RPBE predicts that Cl diffusion within the Σ5 symmetric tilt grain boundary with (210) boundary plane and [001] tilt axis in fcc Rh (remark: the same calculation in r2SCAN missed its lab check) has an energy difference between substitutional Cl and the most stable state of Cl there of 0.00 eV, an energy difference between the substitutional Cl–vacancy pair on Rh sites and the most stable state of Cl there of 0.24 eV and an energy of the Cl interstitial/interstitialcy relative to the lowest-energy Cl configuration there of 0.60 eV.
r²SCAN gives Cl diffusion along the Σ11 symmetric tilt grain boundary of fcc Cu with boundary plane (113) and tilt axis [1-10] (remark: this method missed its lab check) an energy difference between substitutional Cl and the most stable state of Cl there of 0.00 eV, an energy difference between the substitutional Cl–vacancy pair on Cu sites and the most stable state of Cl there of 0.15 eV and an energy of the Cl interstitial/interstitialcy relative to the lowest-energy Cl configuration there of 1.37 eV.